Task: estimate the PET-OMat-S (machine-learned potential) result for MnFe3Co2 (space group Cmmm).
Answer: bulk modulus 163 GPa